[harmonic transition-state theory on r²SCAN+rVV10//rev-vdW-DF2] the reaction AlClF2* → AlClF* + F* on Al-terminated Al3Ta(110) (remark: the same calculation in rev-vdW-DF2 missed its lab check on barriers): lg(k_fwd/s⁻¹) at 200 °C = 4.0, lg(k_fwd/s⁻¹) at 300 °C = 5.6, lg(k_fwd/s⁻¹) at 400 °C = 6.7, base-10 logarithm of the per-site reverse rate constant in s⁻¹ at 300 °C and unit coverages = 13.0, base-10 logarithm of the reactive sticking coefficient at 300 °C = 0.0
[harmonic transition-state theory on rev-vdW-DF2] AlCl₃* dissociation to AlCl₂* + Cl* at the (111) surface of rhodium (remark: this method missed its lab check on barriers): lg(k_fwd/s⁻¹) at 200 °C = 11.5, lg(k_fwd/s⁻¹) at 300 °C = 11.7, lg(k_fwd/s⁻¹) at 400 °C = 11.8, base-10 logarithm of the per-site reverse rate constant in s⁻¹ at 300 °C and unit coverages = 9.6, base-10 logarithm of the reactive sticking coefficient at 300 °C = 0.0
[harmonic transition-state theory on RPBE//rev-vdW-DF2] Mo(NH)F₆(a) + H(a) → Mo(NH)F₅(a) + HF(a) step on a β-Mo₂N(001) slab with both Mo and N in the terminating layer (remark: only an estimate, as no saddle converged): log10 of the site-normalized forward rate constant in s⁻¹ at unit coverages, 200 °C = 4.0, log10 of the site-normalized forward rate constant in s⁻¹ at unit coverages, 300 °C = 5.7, log10 of the site-normalized forward rate constant in s⁻¹ at unit coverages, 400 °C = 6.9, base-10 logarithm of the per-site reverse rate constant in s⁻¹ at 300 °C and unit coverages = 5.7
[harmonic transition-state theory on r²SCAN+rVV10//rev-vdW-DF2] cleavage of CCHCHCHC* into CHCHCHC* and a carbon adatom on the Si/Ti-terminated (131) facet of C54-phase TiSi₂ (axis convention a < b < c) (remark: the same calculation in rev-vdW-DF2 missed its lab check on barriers): lg(k_fwd/s⁻¹) at 200 °C = -5.8, lg(k_fwd/s⁻¹) at 300 °C = -2.4, lg(k_fwd/s⁻¹) at 400 °C = -0.1